{"compound": "Na4FeO5", "space_group": "P4/n", "method": "r²SCAN+U", "net magnetic moment [μB per atom]": 0.00}
{"compound": "Si2B3O4S3", "space_group": "C2/m, monoclinic", "method": "r²SCAN+rVV10", "calculated least direct gap [eV]": 3.65}